| Crystal | Symmetry | Case | Method | Remark | Energy relative to the R3m structure [meV/atom] |
|---|---|---|---|---|---|
| rock-salt InN | - | - | revTPSS | doubtful: it includes the strain energy of another functional's geometry | 65.64 |
| AgBiTe2 | R-3m | started as P-3m1 | vdW-DF3-opt2 | doubtful: it includes the strain energy of another functional's geometry | -187.6 |
| cubic O2 W1 | #225 | - | MACE-MPA-0 (machine-learned potential) | doubtful: it includes the strain energy of another functional's geometry | -636.8 |
| ZnSnN2 | R3m | started as Cm | r²SCAN+rVV10 | doubtful: it includes the strain energy of another functional's geometry | 0.15 |